Experimentally, AlAs (F-43m) has a static permittivity of 10.1 (zincblende, 300 K). Calculations on zincblende aluminum arsenide (F-43m) with PBE yield a static dielectric constant ε_0 of 11.6.

With PBEsol, we obtain for As2CdHfO8 (I-4m2) a static dielectric constant ε_0 of 11.7.

With r²SCAN, we obtain for Ba6BiN2Sb (P-6m2) (remark: doubtful) a static dielectric constant ε_0 of 35.0.

With PBE, we obtain for Zn4SSeTe2 (Amm2) (remark: doubtful) a static dielectric constant ε_0 of 11.8.

With PBEsol, we obtain for Cd2Mg2S3Te (Pm) (remark: doubtful) a static dielectric constant ε_0 of 8.7.

Calculations on CsRbCl2 (P4/mmm) with PBEsol yield a static dielectric constant ε_0 of 6.3.

Calculations on KTlTiF6 (P3m1) with PBE yield a static dielectric constant ε_0 of 20.4.

With PBEsol, we obtain for HfO8TiZr2 (P-1) (remark: doubtful) a static dielectric constant ε_0 of 97.1.

With LDA, we obtain for AlInN2 (P3m1) (remark: doubtful) a static dielectric constant ε_0 of 10.5.

With PBEsol, we obtain for O8ScTa2Y (P1) a static dielectric constant ε_0 of 23.2.

In the lab, ZrO2 (P42/nmc) shows a static permittivity of 26 (tetragonal, ceramic, 298 K, at 100 kHz). Calculations on ZrO2 (P42/nmc) with PBEsol yield a static dielectric constant ε_0 of 49.5.

With PBE, we obtain for AlGaIn2N4 (Pm) (remark: doubtful) a static dielectric constant ε_0 of 13.2.